Task: estimate the rev-vdW-DF2 result for Zr in place of one Rh atom in the top plane of the stepped Rh(211) surface (remark: this method missed its lab check on pure metals).
Answer: formation energy of substitutional Zr on the Rh site (referenced to the elemental solids) -2.60 eV and impurity segregation energy, E(this site) − E(same site type 4.5 Å deep) -0.65 eV

Task: estimate the ωB97X-D3(BJ) result for the reactant complex of the gas-phase ligand exchange RuHCl(CO)3 + BH3 → RuH2(CO)3 + BH2Cl (singlet).
Answer: r(B–Cl) for the bond made in the reaction 4.05 Å and B-Cl Mayer bond order (bond formed by the reaction) 0.00

Q: What does PBEsol on r²SCAN geometries give for interstitial Cu in ZrSi2 (Cmcm, orthorhombic) (remark: not checked against measurements)?
A: The E_sol(Cu) vs. bulk Cu is 0.63 eV.

Task: estimate the HSE06 hybrid DFT result for the P_Si defect near the polar-face SiO2/4H-SiC interface (in 4H-SiC at a depth of 1.4 Å from its C-face (000-1) interface with SiO2 (no. 2), 4 C in the site's first shell) (remark: one site in one model; one charge is only metastable; this method missed its lab check; includes rebonding).
Answer: offset ΔQ of the potential energy minima in the configuration coordinate diagram, +1/-1 4.3 amu^½ Å

Q: What does r²SCAN+rVV10 give for the band of the O-H stretch of OH bonded to Si (one mode per cell) at the reacting site after the step O-SiMe3* + SiH2Cl2 → O-SiH2Cl* + SiMe3Cl (earlier: SiMe3(NMe2) binds at O-H and loses NMe2 as HNMe2) on α-cristobalite SiO2(101) surface with 4.9 single silanol groups per nm² (1.6 nm² per periodic cell) (remark: the product may have lower forms)?
A: The bond length averaged over the stretching bonds is 0.960 Å and the Cartesian spring constant between the bonded atoms along the internuclear axis is 50.3 eV/Å².

Task: estimate the GGA-PBEsol result for perovskite BaTiO3:Sc,Nb (1 Sc_Ti + 1 Nb_Ti per 8 f.u.) (lowest-energy configuration found, relaxed to zero stress, space group Cm) (remark: not checked against measurements).
Answer: ω_min of the optical phonons at Γ (40-atom cell, nonanalytic term excluded) 93 cm-1 and highest optical phonon frequency at q = 0 (40-atom cell, no non-analytical correction) 794 cm-1

Q: What does r2SCAN meta-GGA give for near-interfacial oxygen vacancy in the HfO2/GaAs(110) system (0.8 Å into the amorphous HfO2 from interface 1, the upper (110) face of GaAs against HfO2, at a site bonded to 1 Ga + 2 Hf) (remark: one site in one model; a lower structure may be missing; the same calculation in HSE06 missed its lab check)?
A: The effective correlation energy U_eff at charge state +1 is -0.07 eV.

Q: What does r²SCAN on HSE06 geometries give for a Ga atom occupying a Mg lattice site adjacent to a Ti atom occupying a Mg lattice site in MgO (charge -1, spin 1, about C2v symmetry, nucleus: O with 5 Mg at 2.08 to 2.12 Å and 1 Ti at 2.28 Å, 2.28 Å from the atom with the most spin, mean of 2 alike) (remark: in a test radical the isotropic part was over 25% off the all-electron value)?
A: The a_iso(¹⁷O) is -0.35 MHz and the uniaxial hyperfine constant b of the oxygen-17 nucleus (A∥ = a + 2b) is -1.02 MHz.